1. Sn2GePb7 in No. 160: vdW-DF2 (remark: doubtful: it includes the strain energy of another functional's geometry) formation energy 0.25 eV atom⁻¹
2. KMg4Sb3 in P4/mmm: AM05 formation energy -0.43 eV atom⁻¹